Calculated properties

At the HSEsol level, Zn₈S₃Se₅ [#160] shows a computed band gap E_g of 2.45 eV.
According to PBEsol, cubic cerium dioxide (-0.75% uniaxial strain along [001]) has an E_strain of 0.807 meV atom⁻¹ and a uniaxial stress (tension positive) of -2.314 GPa.